Task: estimate the LAK on r2SCAN geometries result for an In atom (bonded to 6 O at 2.08 to 2.63 Å) in amorphous InGaZnO₄ with a low mass density of 5.24 g cm⁻³ (pristine structure from quench run 1) (remark: such values missed their lab check, which had only other elements; a learned potential made the glass; the sign means little, as η is near 1).
Answer: C_Q(¹¹⁵In) 206 MHz

Task: estimate the LAK on r2SCAN geometries result for an In atom (bonded to 6 O; 3.16 Å from the defect) at interstitial H (charge -1; as H on metal; nearest metals In at 1.8 Å, In at 2.1 Å, Zn at 2.6 Å, Ga at 3.1 Å and In at 3.2 Å) in amorphous multicomponent oxide with In, Ga and Zn cations in a mole ratio of 3:1:2 (remark: such values missed their lab check, which had only other elements; a learned potential made the glass; usually not the lowest form at this charge).
Answer: C_Q(¹¹⁵In) 132 MHz